## MgCs2SiTeSe3 (#8)
AK13 results
strong-absorption onset (α = 10 μm⁻¹): 3.930 eV
optical reflectivity at a wavelength of 589 nm: 12.77 %
n at 589 nm: 2.112
Im(ñ) at 589 nm: 0.000
n at 193 nm: 2.632
Im(ñ) at 193 nm: 1.341

## InGa6P4Sb3 (#8), +1% [010] uniaxial strain
r2SCANh results
strong-absorption onset (α = 10 μm⁻¹): 2.324 eV
optical reflectivity at a wavelength of 589 nm: 34.88 %
n at 589 nm: 3.857
Im(ñ) at 589 nm: 0.314
n at 193 nm: 1.400
Im(ñ) at 193 nm: 2.854

## CdSnO3 (cadmium metastannate) (#167)
DFT-r2SCAN results
strong-absorption onset (α = 10 μm⁻¹): 3.369 eV
optical reflectivity at a wavelength of 589 nm: 14.97 %
n at 589 nm: 2.261
Im(ñ) at 589 nm: 0.050
n at 193 nm: 2.309
Im(ñ) at 193 nm: 0.750

## chalcopyrite magnesium silicon diphosphide
MVS results
strong-absorption onset (α = 10 μm⁻¹): 3.346 eV
optical reflectivity at a wavelength of 589 nm: 24.82 %
n at 589 nm: 2.985
Im(ñ) at 589 nm: 0.001
n at 193 nm: 1.942
Im(ñ) at 193 nm: 2.583